Simulation summary

Os (No. 194), Al on Os's site at the I2 stacking fault on (0001) by DFT-r2SCAN (remark: this method missed its lab check; the reference site may not be converged) → Δγ per 1% of sites (dilute random solution estimate) -28.2 mJ/m²